Calculated properties

## InGaZnO₄ (amorphous, bare surface), Si atom (bonded to N and 3 C; one of 2 alike) of intact adsorbed SiMe3(NHSiMe3), surface concentration Γ = 0.86 nm⁻²
PBEsol ΔSCF on r²SCAN+rVV10 geometries results
remark: not checked against measurements; one small patch, and a learned potential made the glass; a bond of the surface opens
core-level Si 2p3/2 binding-energy shift (relative to Si bonded to N and 3 C in gaseous SiMe3(NHSiMe3)): 0.69 eV